Simulation summary

TiSi in Cmmm, (010) surface, 12.4 Å film; DFT-PBEsol; WF 3.6 eV
tetragonal FeNi$_{2}$ in I4/mmm, #139, (110) surface, 5.3-Å-thick slab; DFT-PBE; WF 4.7 eV
FeSi-type ruthenium monosilicide, (001) surface, 16.6-Å-thick slab; DFT-PBE; WF 4.7 eV
TaNbW$_{2}$S$_{8}$, atomically thin sheet; DFT-PBEsol; WF 6.0 eV